Simulation summary

PBEsol gives the band of the Si-O stretch of OH bonded to Si (the lower in wavenumber of 2 such; one mode per cell) at the reacting site after the step O-SiH2I* + H2O → O-SiH2(OH)* + HI (earlier: SiH2I2 binds at O-H and loses I as HI) on hydroxylated α-cristobalite SiO2(101) (single silanols, 4.9 OH/nm²) (computational cell 1.6 nm² in area) (remark: not checked against measurements; the product may have lower forms; rough, from few k-points) an IR band intensity per simulation cell (sum over both field directions parallel to the surface) of 34 km/mol.
r2SCAN+rVV10 predicts that the band of the Si-H stretch of SiH bonded to three Si (one mode per cell) at the reacting site after the step SiH2CH3* → SiH* + CH4(g) (at two bonded surface atoms (Si-SiH2CH3 and Si-H)) on otherwise H-covered Si(110) (1.3 nm² cell) (remark: not checked against measurements; this method's intensities are noisy on Si and Ge, and weak ones by twofold or more; the product may have lower forms) has an IIR per cell (E ⊥ surface) of 5.7 km/mol.
PBEsol gives the band of the antisymmetric N-H stretch of weakly hydrogen-bonded NH2 bonded to Si (5 modes per cell) at the reacting site before the step N-H* + Hf(NMe2)4 → N-Hf(NMe2)3* + HNMe2 on (0001) surface of β-Si3N4 bearing 6.0 NH2 and 6.0 NH per square nanometer (computational cell 1.5 nm² in area) (remark: not checked against measurements) an IIR per cell (E ⊥ surface) of 38 km/mol.